trigonal AgMnIO6 in P312 | r²SCAN | Bader partial charge averaged over Ag sites: 0.86 e | Bader partial charge averaged over Mn sites: 1.97 e | Bader partial charge averaged over I sites: 3.53 e | Bader partial charge averaged over O sites: -1.06 e
monoclinic C10H17NO6 in P2_1 | r²SCAN+rVV10 | Bader partial charge averaged over C sites: 0.54 e | Bader partial charge averaged over H sites: 0.17 e | Bader partial charge averaged over O sites: -1.18 e | Bader partial charge averaged over N sites: -1.32 e
tetragonal C16H16BLiO20 in I-4 | r²SCAN+rVV10 | Bader partial charge averaged over Li sites: 0.92 e | Bader partial charge averaged over H sites: 0.09 e | Bader partial charge averaged over B sites: 2.42 e | Bader partial charge averaged over C sites: 1.24 e | Bader partial charge averaged over O sites: -1.23 e
triclinic C10H10S8 in P-1 | r²SCAN+rVV10 | Bader partial charge averaged over C sites: -0.22 e | Bader partial charge averaged over H sites: 0.07 e | Bader partial charge averaged over S sites: 0.19 e
Rb2SnCl6 in Fm-3m | r²SCAN+rVV10 | Bader partial charge averaged over Rb sites: 0.88 e | Bader partial charge averaged over Sn sites: 2.13 e | Bader partial charge averaged over Cl sites: -0.65 e
ZrFe6Ge6 in Immm | r²SCAN | Bader partial charge averaged over Zr sites: 1.52 e | Bader partial charge averaged over Fe sites: 0.15 e | Bader partial charge averaged over Ge sites: -0.41 e
monoclinic Ir6InB5 in C2/m | r²SCAN | Bader partial charge averaged over Ir sites: -0.37 e | Bader partial charge averaged over In sites: 1.02 e | Bader partial charge averaged over B sites: 0.25 e
C6H7BrN2O2 in Fdd2 | r²SCAN+rVV10 | Bader partial charge averaged over C sites: 0.10 e | Bader partial charge averaged over H sites: 0.28 e | Bader partial charge averaged over O sites: -0.51 e | Bader partial charge averaged over N sites: -0.40 e | Bader partial charge averaged over Br sites: -0.73 e
rhombohedral Y3Mn2Ni7 in R-3m | r²SCAN | Bader partial charge averaged over Y sites: 1.56 e | Bader partial charge averaged over Mn sites: 0.23 e | Bader partial charge averaged over Ni sites: -0.73 e
monoclinic Y4CAsSe2 in P2/m | r²SCAN | Bader partial charge averaged over Y sites: 1.81 e | Bader partial charge averaged over C sites: -2.35 e | Bader partial charge averaged over As sites: -1.92 e | Bader partial charge averaged over Se sites: -1.48 e
orthorhombic Zr3NbIn2 in Cmmm | r²SCAN | Bader partial charge averaged over Zr sites: 0.94 e | Bader partial charge averaged over Nb sites: -0.74 e | Bader partial charge averaged over In sites: -1.04 e
triclinic C32H16Cl2GeN8 in P-1 | r²SCAN+rVV10 | Bader partial charge averaged over Ge sites: 2.26 e | Bader partial charge averaged over C sites: 0.27 e | Bader partial charge averaged over N sites: -1.35 e | Bader partial charge averaged over H sites: 0.07 e | Bader partial charge averaged over Cl sites: -0.64 e
C12H11ClN4O2 in P-1 | r²SCAN+rVV10 | Bader partial charge averaged over C sites: 0.42 e | Bader partial charge averaged over H sites: 0.09 e | Bader partial charge averaged over O sites: -1.22 e | Bader partial charge averaged over N sites: -0.84 e | Bader partial charge averaged over Cl sites: -0.25 e
Au2Zn2Sb in I4/mmm | r²SCAN | Bader partial charge averaged over Au sites: -0.69 e | Bader partial charge averaged over Zn sites: 0.50 e | Bader partial charge averaged over Sb sites: 0.39 e
monoclinic PbZrBr6 in C2/m | r²SCAN+rVV10 | Bader partial charge averaged over Pb sites: 1.25 e | Bader partial charge averaged over Zr sites: 2.26 e | Bader partial charge averaged over Br sites: -0.59 e
monoclinic NaPuCl5 in C2/c | r²SCAN+U | Bader partial charge averaged over Na sites: 0.90 e | Bader partial charge averaged over Pu sites: 2.32 e | Bader partial charge averaged over Cl sites: -0.64 e
LaCrO3 in Pm-3m | r²SCAN+U | Bader partial charge averaged over La sites: 2.16 e | Bader partial charge averaged over Cr sites: 1.87 e | Bader partial charge averaged over O sites: -1.34 e
tetragonal Ca4SiAs in P4/mmm | r²SCAN | Bader partial charge averaged over Ca sites: 1.32 e | Bader partial charge averaged over Si sites: -2.90 e | Bader partial charge averaged over As sites: -2.38 e
cubic La21Fe8C12Sb7 in Fm-3m | r²SCAN | Bader partial charge averaged over La sites: 1.35 e | Bader partial charge averaged over Fe sites: 0.34 e | Bader partial charge averaged over C sites: -1.63 e | Bader partial charge averaged over Sb sites: -1.64 e
tetragonal Y5Pd4Zn in P4/mmm | r²SCAN | Bader partial charge averaged over Y sites: 1.62 e | Bader partial charge averaged over Pd sites: -1.68 e | Bader partial charge averaged over Zn sites: -1.36 e
HoAu2Si2 in I4/mmm | r²SCAN | Bader partial charge averaged over Ho sites: 1.70 e | Bader partial charge averaged over Au sites: -0.96 e | Bader partial charge averaged over Si sites: 0.11 e
Ca2Rh6B in Fm-3m | r²SCAN | Bader partial charge averaged over Ca sites: 1.30 e | Bader partial charge averaged over Rh sites: -0.45 e | Bader partial charge averaged over B sites: 0.08 e
rhombohedral In8GaSn6 in R-3 | r²SCAN | Bader partial charge averaged over In sites: 0.09 e | Bader partial charge averaged over Ga sites: -0.16 e | Bader partial charge averaged over Sn sites: -0.10 e
monoclinic (NO2)BF4 in P2_1/c | r²SCAN+rVV10 | Bader partial charge averaged over B sites: 2.52 e | Bader partial charge averaged over N sites: 1.07 e | Bader partial charge averaged over O sites: -0.09 e | Bader partial charge averaged over F sites: -0.85 e
tetragonal W2Mn5SiB2 in P4/mbm | r²SCAN | Bader partial charge averaged over W sites: 0.64 e | Bader partial charge averaged over Mn sites: 0.15 e | Bader partial charge averaged over Si sites: -0.14 e | Bader partial charge averaged over B sites: -0.94 e
triclinic Fr4PdSi2O7 in P-1 | r²SCAN | Bader partial charge averaged over Fr sites: 0.88 e | Bader partial charge averaged over Pd sites: 0.74 e | Bader partial charge averaged over Si sites: 3.29 e | Bader partial charge averaged over O sites: -1.55 e
triclinic C12H10ClN3O4 in P-1 | r²SCAN+rVV10 | Bader partial charge averaged over C sites: 0.29 e | Bader partial charge averaged over H sites: 0.25 e | Bader partial charge averaged over O sites: -0.87 e | Bader partial charge averaged over N sites: -0.76 e | Bader partial charge averaged over Cl sites: -0.21 e
monoclinic Tl2MnZr2Se6 in C2/m | r²SCAN+rVV10 | Bader partial charge averaged over Tl sites: 0.61 e | Bader partial charge averaged over Mn sites: 1.19 e | Bader partial charge averaged over Zr sites: 2.05 e | Bader partial charge averaged over Se sites: -1.08 e
tetragonal V2AuGa in P4/nmm | r²SCAN | Bader partial charge averaged over V sites: 0.69 e | Bader partial charge averaged over Au sites: -0.76 e | Bader partial charge averaged over Ga sites: -0.62 e
Sr2SnAsP in P21/m | r²SCAN+rVV10 | Bader partial charge averaged over Sr sites: 1.41 e | Bader partial charge averaged over Sn sites: 0.13 e | Bader partial charge averaged over As sites: -1.25 e | Bader partial charge averaged over P sites: -1.70 e
monoclinic Cs3Nd2HoTe6 in C2/m | r²SCAN+rVV10 | Bader partial charge averaged over Cs sites: 0.76 e | Bader partial charge averaged over Nd sites: 1.79 e | Bader partial charge averaged over Ho sites: 1.81 e | Bader partial charge averaged over Te sites: -1.28 e
zinc-blende GaBi in F-43m | r²SCAN+rVV10 | Bader partial charge averaged over Ga sites: 0.27 e | Bader partial charge averaged over Bi sites: -0.27 e